DFT results

tetragonal MgZrZn (P4/nmm)
functional: r²SCAN+SOC
calculated band gap: 0.00 eV

triclinic Au<sub>2</sub>HPS<sub>4</sub> (P1)
functional: DD-r²SCANH
calculated band gap: 3.73 eV

orthorhombic YRhPt (Imma)
functional: HSE06 hybrid DFT
calculated band gap: 0.00 eV

orthorhombic SnPtS<sub>2</sub>Se<sub>2</sub> (Imm2)
functional: GW (G0W0@r²SCAN)
calculated band gap: 1.29 eV

Ni3SnN (Pm-3m), +3% biaxial strain in the (111) plane
functional: HISS
calculated band gap: 0.00 eV

monoclinic MgZn<sub>3</sub>Se<sub>2</sub>STe (Cm)
functional: mTASK
calculated band gap: 2.96 eV

tetragonal WPt<sub>2</sub>Ni (I4/mmm), lattice parameters set to WRu<sub>2</sub>Ni values
functional: r2SCAN meta-GGA
calculated band gap: 0.00 eV

Ga4BP4Sb (R3m), at 9 GPa
functional: HSE06 hybrid DFT
calculated band gap: 0.00 eV

half-Heusler TaRhSn
functional: SCAN
calculated band gap: 1.32 eV

Sc2HfZrTi4Sb4 (Amm2)
functional: rev-vdW-DF2
calculated band gap: 0.00 eV

orthorhombic FeRu<sub>3</sub>Ga<sub>12</sub> (Amm2), ε<sub>biax</sub> = +3.6% in the (001) plane
functional: HISS
calculated band gap: 0.78 eV

rhombohedral La<sub>4</sub>Sc (R-3m), pressure: 2 GPa
functional: OFR2
calculated band gap: 0.00 eV